Computed values

At the r2SCAN+D3(BJ) level, K₂AgSbO₄ [I-4, #82] shows a formation enthalpy of -1.4 eV atom⁻¹. According to DFT-PBEsol, HfVO₄ [I4₁md, #109] has a formation enthalpy of -2.9 eV atom⁻¹. At the DFT-PBEsol level, RbKSe [F-43m, #216] shows a formation enthalpy of -1.1 eV atom⁻¹. At the DFT-PBEsol level, InGa2Al2As5 [Imm2] shows a formation enthalpy of -0.3 eV atom⁻¹. At the r2SCAN+rVV10 level, YCo₂SiAs [I4mm, #107] shows a formation enthalpy of -0.8 eV atom⁻¹. At the DFT-HSE06 level, Ca₆Al₂C [C2/m, #12] (remark: doubtful: it includes the strain energy of another functional's geometry) shows a formation enthalpy of 0.0 eV atom⁻¹. According to r2SCAN+D3(BJ)+SOC, HfMoTi₂N₄ [Pmm2, #25] has a formation enthalpy of -1.5 eV atom⁻¹. At the revTPSS level, Sb₂InGaS₆ [R3, #146] shows a formation enthalpy of -0.4 eV atom⁻¹. According to MS-PBEl, Fe₄Ga₃ [I4/mmm, #139] (remark: doubtful: it includes the strain energy of another functional's geometry) has a formation enthalpy of -0.1 eV atom⁻¹. At the r2SCAN+D3(BJ)-ATM level, Rb₂MgSnSe₄ [I-4, #82] (remark: doubtful: it includes the strain energy of another functional's geometry) shows a formation enthalpy of -1.2 eV atom⁻¹. At the rVV10 level, La₄SeS₃At₄ [Cm, #8] shows a formation enthalpy of -2.0 eV atom⁻¹. At the LAK level, Al₈CoPtNi₂ [C2/m, #12] (remark: doubtful: it includes the strain energy of another functional's geometry) shows a formation enthalpy of -0.4 eV atom⁻¹. According to LAK, ZnAl₂Te₄ [I-4, #82] (remark: doubtful: it includes the strain energy of another functional's geometry) has a formation enthalpy of -0.5 eV atom⁻¹. According to DFT-r2SCAN, Sc₄PdHg [P4/mmm, #123] has a formation enthalpy of -0.4 eV atom⁻¹. According to LAK, V2CSn MAX phase [P63/mmc] (remark: doubtful: it includes the strain energy of another functional's geometry) has a formation enthalpy of -0.3 eV atom⁻¹. According to DFT-r2SCAN, Zr₂TiV₃O₂ [Imm2, #44] has a formation enthalpy of -1.3 eV atom⁻¹. At the LAK level, W3Cr5 [P4/mmm] (remark: doubtful: it includes the strain energy of another functional's geometry) shows a formation enthalpy of 0.4 eV atom⁻¹. At the DFT-PBEsol level, InGaAl₂Sb₄ [I-4, #82] shows a formation enthalpy of -0.1 eV atom⁻¹. At the PET-MAD-S 1.6+D3(BJ) (machine-learned potential) level, TiPtS₂Se₂ [Cm, #8] shows a formation enthalpy of -0.9 eV atom⁻¹. According to vdW-DF-cx, HfZrSnC [P-3m1, #164] has a formation enthalpy of -0.9 eV atom⁻¹. At the DFT-r2SCAN level, Cu2HgIn2SeS4 [Cm] shows a formation enthalpy of -0.5 eV atom⁻¹. According to DFT-HSE06, VGaRu₂ [P4/mmm, #123] has a formation enthalpy of -0.6 eV atom⁻¹. According to MACE-MPA-0 (machine-learned potential), SrMgO₂ [P4/mmm, #123] has a formation enthalpy of -2.5 eV atom⁻¹. At the MACE-MPA-0 (machine-learned potential) level, Ti₄GaB₂S [P-6m2, #187] shows a formation enthalpy of -0.8 eV atom⁻¹.